Simulation summary

| formula | symmetry | method | result |
|---|---|---|---|
| ThMgIr4 | F-43m | r²SCAN | N_6d(EF) of Th in states/(eV·Th atom) 0.41; N_5f(EF) of Th in states/(eV·Th atom) 0.13; N_5d(EF) of Ir in states/(eV·Ir atom) 0.70 |
| TiTaRh2 | P4/mmm | r²SCAN | N_3d(EF) of Ti in states/(eV·Ti atom) 1.24; N_5d(EF) of Ta in states/(eV·Ta atom) 0.89; N_4d(EF) of Rh in states/(eV·Rh atom) 0.37 |
| Ta4MoSe9S | R3m | r2SCAN+rVV10 | N_5d(EF) of Ta in states/(eV·Ta atom) 1.07; N_4d(EF) of Mo in states/(eV·Mo atom) 0.058; N_4p(EF) of Se in states/(eV·Se atom) 0.12; N_3p(EF) of S in states/(eV·S atom) 0.19 |
| CeIr2Si2 | I4/mmm | r²SCAN | N_5d(EF) of Ce in states/(eV·Ce atom) 0.55; N_4f(EF) of Ce in states/(eV·Ce atom) 1.27; N_5d(EF) of Ir in states/(eV·Ir atom) 0.26; N_3p(EF) of Si in states/(eV·Si atom) 0.17 |
| Fe3InGe2 | P6/mmm | r²SCAN | N_3d(EF) of Fe in states/(eV·Fe atom) 0.48; N_5s(EF) of In in states/(eV·In atom) 0.003; N_5p(EF) of In in states/(eV·In atom) 0.18; N_4s(EF) of Ge in states/(eV·Ge atom) 0.043; N_4p(EF) of Ge in states/(eV·Ge atom) 0.14 |
| Y4FeAl | C2/m | r²SCAN | N_4d(EF) of Y in states/(eV·Y atom) 0.67; N_3d(EF) of Fe in states/(eV·Fe atom) 0.64; N_3p(EF) of Al in states/(eV·Al atom) 0.26 |
| CeSBr3 | C2/m | r2SCAN+U | N_5d(EF) of Ce in states/(eV·Ce atom) 0.021; N_4f(EF) of Ce in states/(eV·Ce atom) 3.44; N_3p(EF) of S in states/(eV·S atom) 0.31; N_4p(EF) of Br in states/(eV·Br atom) 0.13 |
| Ce4Pu3O12 | P-1 | r2SCAN+U | N_5d(EF) of Ce in states/(eV·Ce atom) 0.043; N_4f(EF) of Ce in states/(eV·Ce atom) 3.57; N_6d(EF) of Pu in states/(eV·Pu atom) 0.038; N_5f(EF) of Pu in states/(eV·Pu atom) 2.51; N_2p(EF) of O in states/(eV·O atom) 0.047 |